{"formula": "Y₅Sb₄Se", "sg": "Immm", "case": "(105) slab", "xc": "RPBE", "remark": "on (105), next to Sb and Y, at a higher saddle than the lowest, with the bond at 1.40 Å", "ETS for N₂ dissociation in RPBE [eV]": 2.899}
{"formula": "Mo₇Nb₃", "sg": "C2/m", "case": "(312̄) slab", "xc": "RPBE", "remark": "on (31−2), next to Mo and Nb, at a higher saddle than the lowest, with the bond at 1.19 Å", "ETS for N₂ dissociation in RPBE [eV]": -0.268}
{"formula": "GaTi₆Si", "sg": "P6̄m2", "case": "(202̄1) slab", "xc": "RPBE", "remark": "on the Ti3Ga side of (20−21), next to Ti, at a higher saddle than the lowest, with the bond at 1.23 Å", "ETS for N₂ dissociation in RPBE [eV]": -1.095}
{"formula": "B2 ScZn", "sg": "Pm-3m", "case": "(110) surface", "xc": "RPBE", "remark": "on (110), next to Sc and Zn, at a higher saddle than the lowest, with the bond at 1.98 Å", "ETS for N₂ dissociation in RPBE [eV]": 0.161}
{"formula": "ThCeSi₄", "sg": "I4̄m2", "case": "(112) slab", "xc": "RPBE", "remark": "on (112), next to Ce, Si and Th, at a higher saddle than the lowest, with the bond at 1.97 Å", "ETS for N₂ dissociation in RPBE [eV]": 1.141}
{"formula": "CoTaB₂", "sg": "Pnma", "case": "(210) slab", "xc": "RPBE", "remark": "on (210), next to B, Co and Ta, at a higher saddle than the lowest, with the bond at 1.82 Å", "ETS for N₂ dissociation in RPBE [eV]": 0.49}
{"formula": "α-MoSi2", "sg": "I4/mmm", "case": "(110) surface", "xc": "RPBE", "remark": "on (110), next to Mo and Si, at a higher saddle than the lowest, with the bond at 1.94 Å", "ETS for N₂ dissociation in RPBE [eV]": 1.081}
{"formula": "Hf3Zn11", "sg": "Cmmm", "case": "(010) surface", "xc": "RPBE", "remark": "on (010), next to Hf and Zn, at a higher saddle than the lowest, with the bond at 1.19 Å", "ETS for N₂ dissociation in RPBE [eV]": 2.04}
{"formula": "CrSi2-type NbGe₂", "case": "(0001) slab", "xc": "RPBE", "remark": "on (0001), next to Ge and Nb, at a higher saddle than the lowest, with the bond at 1.94 Å", "ETS for N₂ dissociation in RPBE [eV]": 2.046}
{"formula": "Y7In3N2", "sg": "Cmmm", "case": "(010) surface", "xc": "RPBE", "remark": "on (010), next to Y, at a higher saddle than the lowest, with the bond at 1.29 Å", "ETS for N₂ dissociation in RPBE [eV]": 0.887}
{"formula": "CeRu2B", "sg": "Pnma", "case": "(001) surface", "xc": "RPBE", "remark": "on (001), next to B, Ce and Ru, at a higher saddle than the lowest, with the bond at 1.74 Å", "ETS for N₂ dissociation in RPBE [eV]": 1.384}